First-principles data

[r2SCAN] TaNbB4 (Pmmm), wavelength: 1550, thickness: 10: reflectivity R(λ = 1550 nm) = 94 %, localised surface plasmon Q factor (−ε1/ε2) for 1550 nm light = 2.72, CIE 1976 lightness (L*) = 87, a* (redness/greenness) = -2, CIELAB yellow-blue coordinate b* = 3, CIE 1976 a,b chroma = 3